Task: estimate the r2SCAN+rVV10 result for CeO<sub>2</sub>(110) on InGaP<sub>2</sub>(112) [zincblende (110)].
Answer: separation work 1.42 J/m^2, minimum interfacial distance 1.89 Å and interfacial dipole energy -1.88 eV

Q: What does r2SCAN+rVV10 give for In(101) on ZrAl<sub>3</sub>(001), fit 2?
A: The separation work is 1.94 J/m^2, the minimum interfacial distance is 2.88 Å and the ΔΦ (In relative to ZrAl<sub>3</sub>) is -0.242 eV.

Q: What does r2SCAN+rVV10 give for WO<sub>3</sub>(−101) with a Pd(001) overlayer (remark: this method failed a lab check: a work of adhesion's change between two substrates)?
A: The ideal work of separation (W<sub>sep</sub>) is 0.650 J/m^2, the W<sub>ad</sub> (capped at 2γ_metal) is 0.648 J/m^2 and the equilibrium wetting angle θ<sub>eq</sub> is 134 deg.

Q: What does r2SCAN+rVV10 give for Sn(110) on TaB<sub>2</sub>(0001), fit 3?
A: The separation work is 3.10 J/m^2, the minimum interfacial distance is 2.81 Å and the ΔΦ (Sn relative to TaB<sub>2</sub>) is -0.347 eV.

Task: estimate the r2SCAN+rVV10 result for Pm-3m CsPbF3(110) on Fd-3m Ge(110).
Answer: separation work 0.691 J/m^2, minimum interfacial distance 1.86 Å and interfacial dipole energy -1.31 eV

Task: estimate the r2SCAN+rVV10 result for Im-3m Ta(100) on P-3m1 La2O3(0001) (remark: this method failed a lab check: work of separation).
Answer: separation work 2.04 J/m^2

Task: estimate the r2SCAN+rVV10 result for Rh(001) on MoO3(100) (molybdite structure) (remark: this method failed a lab check: a work of adhesion's change between two substrates).
Answer: ideal work of separation (W<sub>sep</sub>) 1.20 J/m^2, W<sub>ad</sub> (capped at 2γ_metal) 1.20 J/m^2 and equilibrium wetting angle θ<sub>eq</sub> 128 deg

Task: estimate the r2SCAN+rVV10 result for Fm-3m Ag(111) on F-43m GaAs(111)B, fit 3 (remark: this method failed a lab check: work of separation).
Answer: separation work 1.27 J/m^2

Q: What does r2SCAN+rVV10 give for Li<sub>3</sub>NbO<sub>4</sub>(110) on BaZnF<sub>4</sub>(010)?
A: The separation work is 0.806 J/m^2, the minimum interfacial distance is 1.83 Å and the interfacial dipole energy is 0.352 eV.

Q: What does r2SCAN+rVV10 give for Fddd Sc2S3(001) on Ia-3 Dy2O3(110)?
A: The separation work is 1.28 J/m^2, the minimum interfacial distance is 1.98 Å and the interfacial dipole energy is 1.77 eV.

Task: estimate the r2SCAN+rVV10 result for NaHoS<sub>2</sub>(0001) on CeO<sub>2</sub>(111).
Answer: separation work 0.544 J/m^2, minimum interfacial distance 2.62 Å and interfacial dipole energy -1.61 eV

Q: What does r2SCAN+rVV10 give for InAs(110) on t-HfO<sub>2</sub>(100)?
A: The separation work is 0.767 J/m^2, the minimum interfacial distance is 2.18 Å and the interfacial dipole energy is 0.961 eV.

Task: estimate the r2SCAN+rVV10 result for Ag(110) on Rb<sub>2</sub>O(110), fit 3 (remark: this method failed a lab check: work of separation).
Answer: separation work 0.880 J/m^2

Task: estimate the r2SCAN+rVV10 result for MgCN<sub>2</sub>(01-12) on RbSmS<sub>2</sub>(10-11).
Answer: separation work 0.315 J/m^2, minimum interfacial distance 2.67 Å and interfacial dipole energy 1.12 eV

Task: estimate the r2SCAN+rVV10 result for NiTe<sub>2</sub>(0001) on RbLaO<sub>2</sub>(0001) (remark: this method failed a lab check: work of separation).
Answer: separation work 0.365 J/m^2

Task: estimate the r2SCAN+rVV10 result for I4/mcm TlSe(110) on I41/amd HfSiO4(100).
Answer: separation work 0.361 J/m^2, minimum interfacial distance 2.71 Å and interfacial dipole energy -0.0990 eV

Task: estimate the r2SCAN+rVV10 result for MgO(001) with a Pt(111) overlayer (remark: this method failed a lab check: a work of adhesion's change between two substrates).
Answer: ideal work of separation (W<sub>sep</sub>) 1.02 J/m^2, W<sub>ad</sub> (capped at 2γ_metal) 1.02 J/m^2 and equilibrium wetting angle θ<sub>eq</sub> 121 deg
Experimentally, Pt on MgO has a work of adhesion of 1.51 J/m² ((100) face, solid metal particles, ultrahigh vacuum, GISAXS particle shape).

Task: estimate the r2SCAN+rVV10 result for F-43m CuCl(110) on Pnma ScAlO3(001).
Answer: separation work 0.962 J/m^2, minimum interfacial distance 1.89 Å and interfacial dipole energy 0.965 eV

Task: estimate the r2SCAN+rVV10 result for RuB<sub>2</sub>(110) on InOF(100) (remark: this method failed a lab check: work of separation).
Answer: separation work 1.94 J/m^2

Task: estimate the r2SCAN+rVV10 result for BeS(110) on trigonal SiO<sub>2</sub>(01-11).
Answer: separation work 0.601 J/m^2, minimum interfacial distance 1.50 Å and interfacial dipole energy -0.395 eV

Task: estimate the r2SCAN+rVV10 result for P63/mmc Cr2AlC(0001) on Fm-3m Cu(110), fit 3.
Answer: separation work 3.97 J/m^2, minimum interfacial distance 2.40 Å and ΔΦ (Cr<sub>2</sub>AlC relative to Cu) 0.122 eV

Q: What does r2SCAN+rVV10 give for HfSiO<sub>4</sub>(101) on hexagonal BN(0001)?
A: The separation work is 0.541 J/m^2, the minimum interfacial distance is 2.61 Å and the interfacial dipole energy is 0.756 eV.

Task: estimate the r2SCAN+rVV10 result for Pt(100) on ZrW<sub>2</sub>(111), fit 4.
Answer: separation work 6.61 J/m^2, minimum interfacial distance 2.48 Å and ΔΦ (Pt relative to ZrW<sub>2</sub>) 0.791 eV

Q: What does r2SCAN+rVV10 give for TiC(100) on CaTi<sub>2</sub>O<sub>4</sub>(001)?
A: The separation work is 2.03 J/m^2, the minimum interfacial distance is 2.06 Å and the ΔΦ (TiC relative to CaTi<sub>2</sub>O<sub>4</sub>) is 1.69 eV.

Task: estimate the r2SCAN+rVV10 result for P21/m Bi2In4S9(001) on Fm-3m LiBr(100).
Answer: separation work 0.412 J/m^2, minimum interfacial distance 2.45 Å and interfacial dipole energy -0.0171 eV

Task: estimate the r2SCAN+rVV10 result for Ti<sub>2</sub>InN(0001) on Ti<sub>2</sub>AlN(0001), fit 2.
Answer: separation work 5.33 J/m^2, minimum interfacial distance 2.95 Å and ΔΦ (Ti<sub>2</sub>InN relative to Ti<sub>2</sub>AlN) -0.0832 eV

Task: estimate the r2SCAN+rVV10 result for Cu<sub>3</sub>Sn(100) on PbTe(111) (remark: this method failed a lab check: work of separation).
Answer: separation work 0.582 J/m^2

Q: What does r2SCAN+rVV10 give for Al(111) on YPd<sub>3</sub>(111), fit 2?
A: The separation work is 3.56 J/m^2, the minimum interfacial distance is 2.54 Å and the ΔΦ (Al relative to YPd<sub>3</sub>) is 0.0129 eV.

Q: What does r2SCAN+rVV10 give for Mg(0001) on AcH<sub>2</sub>(111)?
A: The separation work is 1.04 J/m^2, the minimum interfacial distance is 2.43 Å and the ΔΦ (Mg relative to AcH<sub>2</sub>) is 1.55 eV.

Q: What does r2SCAN+rVV10 give for TiN(100) on AgInTe<sub>2</sub>(001) (remark: this method failed a lab check: work of separation)?
A: The separation work is 0.806 J/m^2.

Task: estimate the r2SCAN+rVV10 result for P-3m1 MgO2H2(0001) on Fm-3m Rb2Te(111).
Answer: separation work 0.480 J/m^2, minimum interfacial distance 2.62 Å and interfacial dipole energy -0.300 eV

Q: What does r2SCAN+rVV10 give for Sb<sub>2</sub>Te<sub>3</sub>(0001) on HfS<sub>2</sub>(0001), fit 2?
A: The separation work is 0.268 J/m^2, the minimum interfacial distance is 3.51 Å and the interfacial dipole energy is -0.725 eV.